{"formula": "potassium palladium fluoride KPd4F12", "sg": "No. 204", "xc": "HSE06", "calculated band gap [eV]": 0.00}
{"formula": "lutetium uranium oxide Lu2UO6", "sg": "No. 13", "case": "temperature: 300", "xc": "r2SCAN", "κ_L along the highest-κ direction at 300 K (r2SCAN, BTE) [W/(m·K)]": 4.88, "directionally averaged lattice thermal conductivity κ_l at 300 K for a monoisotopic composition (Peierls–Boltzmann equation, r2SCAN) [W/(m·K)]": 4.10, "four-phonon contribution to the total scattering rate of heat-carrying phonons at 300 K (BTE, r2SCAN) [%]": 6.5, "Λ_50 at 300 K (phonon BTE, r2SCAN) [nm]": 13.8, "a-axis lattice thermal conductivity at 300 K (r2SCAN, phonon BTE) [W/(m·K)]": 3.81, "phonon thermal conductivity along b at 300 K from r²SCAN Boltzmann transport calculations [W/(m·K)]": 4.88}
{"formula": "In2ZrSe3", "sg": "P21/m", "xc": "r2SCAN", "calculated Kane energy at the minimum direct band gap [eV]": 0.18, "calculated absorption onset offset E_onset − E_g [eV]": 0.67}
{"formula": "strontium magnesium chloride SrMgCl4", "sg": "No. 13", "xc": "r2SCAN", "rigidity modulus [GPa]": 16, "elastic modulus [GPa]": 41}
{"formula": "Th-Mn-Co compound ThMnCo4", "sg": "No. 65", "case": "(100) slab", "xc": "r2SCAN", "WF [eV]": 3.77}
{"formula": "magnesium cadmium sulfide Mg4CdS5", "sg": "No. 160", "xc": "r2SCAN", "rigidity modulus [GPa]": 20, "elastic modulus [GPa]": 54}
{"formula": "Lu2BC2", "sg": "No. 139", "xc": "r2SCAN", "E_f [eV/atom]": -0.58}
{"formula": "scandium indium oxide Sc5In2O2", "sg": "No. 74", "case": "(001) slab", "xc": "r2SCAN", "WF [eV]": 3.47}
{"formula": "zinc beryllium selenide ZnBe2Se3", "sg": "No. 9", "xc": "r²SCAN+rVV10", "bulk modulus B_0 [GPa]": 76}
{"formula": "Th4GeAs3", "sg": "No. 65", "xc": "r²SCAN+rVV10", "cell volume per atom [Å³ per atom]": 27.2}
{"formula": "Zr6ON5", "sg": "No. 12", "xc": "r²SCAN with the coupling to phonons", "electronic heat capacity coefficient γ_el (r2SCAN functional) [mJ/(mol K²)]": 20.94}
{"formula": "Sc-Zn compound Sc2Zn", "sg": "No. 139", "xc": "vdW-DF3-opt2", "cell volume per atom [Å³ per atom]": 20.3}